Simulation summary

Formula & Space group & Case & Functional & Calculated band gap [eV] \\
\hline
Zn2RbCsP2 (11-20) & #164 & 4.1 Å thick film & HSE06 & 1.79 \\